DFT (PBEsol) predicts that Cu2SiSe3 in Cc has a formation enthalpy of -0.3 eV atom⁻¹.

DFT (PBEsol) predicts that a Zr-on-Sc substitution (ZrSc) (next to 3 La and 9 Sc) in La<sub>2</sub>Sc<sub>3</sub> in R-3m (site fraction 1/21) has a substitutional energy of 0.1 eV.

r2SCAN meta-GGA predicts that a neutral Au interstitial in Ca2AuZn4Si3 in P-4m2 (30-atom cell) has a maximum host-atom displacement Δr<sub>max</sub> of 2.894 Å.

DFT (PBEsol) predicts that Ba2Au4AgSi3 in C222 has an electronic density of states near the Fermi level (within about 0.4 eV) of 0.394 states/eV per atom.

DFT (PBEsol) predicts that Co substituting for In (site 1 of 2) in InSb in Cmcm (16.7% Co) (remark: doubtful: the cells may differ in a second way, such as a distortion that only some of them made, so their differences needn't come from the stated change) has an electronic density of states near the Fermi level (within about 0.4 eV) of 0.519 states/eV per atom.

HSE06 hybrid DFT predicts that the (100) face of CaAg<sub>4</sub>Zn<sub>2</sub> in I4/mmm (10.4 Å thin film) (remark: doubtful) has an electronic density of states near the Fermi level (within about 0.2 eV) of 0.369 states/eV per atom.

r2SCAN meta-GGA predicts that the (11-20) surface of CaScCu2Ge2 in P-3m1 (6.3 Å film) has a work function Φ of 4.1 eV.

mBEEF predicts that the (101) face of PtTe in P4<sub>2</sub>/mmc (6.8 Å thin film) has an electronic density of states near the Fermi level (within about 0.2 eV) of 0.572 states/eV per atom.

r2SCAN+rVV10 gives the neutral H interstitial (H<sub>i</sub>) in Y<sub>3</sub>PdIn<sub>2</sub>Al<sub>3</sub> in P31m (27-atom supercell, elemental reference states) an E<sub>f</sub> of 0.0 eV.

BLYP predicts that VB<sub>3</sub> in C2/m has an electronic density of states near the Fermi level (within about 0.2 eV) of 0.196 states/eV per atom.

rev-vdW-DF2 gives the (100) surface of Be4B in P4/nmm (6.7 Å film) (remark: doubtful: it includes the strain energy of another functional's geometry) a surface energy of 2.3 J m-2.

r2SCAN+SOC predicts that the neutral C interstitial (C<sub>i</sub>) in Mg<sub>2</sub>YAg in F-43m (32-atom supercell, elemental reference states) (remark: doubtful: it includes the strain energy of another functional's geometry) has an E<sub>f</sub> of 1.1 eV.

r2SCAN meta-GGA predicts that the (11-20) surface of Sr2AgO2Br in R-3m (6.0 Å film) has a theoretical E<sub>g</sub>^dir of 2.357 eV.

DFT-LDA predicts that B20 PtAl in P213 has an electronic density of states near the Fermi level (within about 0.4 eV) of 0.240 states/eV per atom.

PET-OMat-S (machine-learned potential) gives B substituting for In in zinc-blende InAs in F-43m (1 in 16) a substitutional energy of 1.8 eV.

DFT (PBEsol) predicts that a neutral missing As atom (VAs) in Ga<sub>4</sub>NPAs<sub>2</sub> in Amm2 (32-atom simulation cell) has an electronic density of states near the Fermi level (within about 0.4 eV) of 0.183 states/eV per atom.

r2SCAN+rVV10 gives the (010) surface of Cd4HgS4Se in Cm (6.2 Å film) an electron affinity of 4.1 eV.

DFT (PBEsol) predicts that Ca<sub>3</sub>Nb<sub>3</sub>Ir<sub>6</sub>AlZn<sub>2</sub> in F222 has a volume of 19 A^3/atom.

r2SCAN meta-GGA predicts that Ta<sub>3</sub>Ir<sub>2</sub>PdGaAl<sub>2</sub> in Amm2 has an electronic density of states near the Fermi level (within about 0.4 eV) of 0.460 states/eV per atom.

PBEsol+D3(BJ) gives BaCaSn in Pnma a theoretical VBM–CBM gap of 0.3 eV.

HSE06 hybrid DFT gives the (110) face of CsKSiH<sub>6</sub> in F-43m (5.7 Å thin film) a surface energy of 0.1 J m-2.

r2SCAN meta-GGA predicts that an In-on-Ta substitution (InTa) in Ba<sub>2</sub>TaRuO<sub>6</sub> in Fm-3m (site fraction 1/4) has a length of lattice vector a of 8.140 Å, a mean dopant-site bond length (CN = 6) of 2.126 Å and a relative variation of the volume per atom of 1.204 %.

HSE06 hybrid DFT predicts that an As-on-Te substitution (AsTe) in Pb<sub>7</sub>S<sub>6</sub>Te in R-3m (site fraction 1/4) (remark: doubtful: it includes the strain energy of another functional's geometry) has a substitutional energy of 1.5 eV.

r2SCAN+SOC predicts that a neutral La-on-Cu antisite defect (LaCu) in MgLaCu<sub>2</sub>Ga<sub>2</sub> in C2/m (24-atom supercell, elemental reference states) (remark: doubtful: it includes the strain energy of another functional's geometry) has an E<sub>f</sub> of 1.6 eV.